Calculated properties

La₄Bi₂MgO₄ in I4/mmm, elements: metals by r2SCAN -> minimum site-exchange energy of two unlike atoms 2.56 eV